First-principles data

formula, symmetry, system, functional, remark, result
Nb2MnIr3, P2/m, -, DFT (r2SCAN), -, cell parameter a 4.007 Å; lattice parameter b 3.767 Å; lattice parameter c 6.351 Å; calculated density 14.92 g/cm3; average nearest-neighbor distance 2.721 Å; average distance d_avg from Mn to the 12 nearest atoms 2.759 Å
Mg-Fe-Ga compound Mg2FeGa3, #63, "(010) surface, 8.5 Å film", optPBE-vdW, doubtful: it includes the strain energy of another functional's geometry, specific surface energy 1.3 J/m2